DFT results

Within r2SCAN, V_Al[0] in AlN3Sc2 in P-3m1 (supercell of 24 atoms) (remark: doubtful: the moment doesn't fit the electron count, so bands are partly filled on this k-mesh) is found to have a computed widest gap near the Fermi level of 0.893 eV and a computed gap between filled and empty levels of 0.000 eV.

Zn_Ga (site 1 of 3) in As3Ga7P4 in R3 (1-in-14 replacement) was studied in PBEsol, where its computed widest gap near the Fermi level equals 1.156 eV and its computed gap between filled and empty levels equals 0.000 eV.